Q: What does r2SCAN+rVV10 give for a neutral W vacancy in tetragonal tungsten manganese silicide WMn2Si in P4/mmm, #123 (32-atom supercell, elemental reference states)?
A: The formation energy E_f is 2.50 eV.

Q: What does DFT-PBEsol give for Mo replacing Ru in B2 RuAl (1 of 16 replaced)?
A: The DOS within ~0.4 eV of E_F is 0.653 states/eV per atom.